Computed values

## intermetallic Ti6NbPd5 (Immm)
DFT-r2SCAN results
ρ_calc: 7.98 g/cm^3